Ga2SiTe in I-42d / HSE06's gap, shifted by Allen-Heine-Cardona theory (r2SCAN) and a learned potential's expansion (of a structure that only it relaxed) / band gap at 300 K using r2SCAN phonons: 1.31 eV
Ca2N8Si5 in Cc / HSE06's gap, shifted by Allen-Heine-Cardona theory (r2SCAN) and a learned potential's expansion (of a structure that only it relaxed) / band gap at 300 K using r2SCAN phonons: 4.12 eV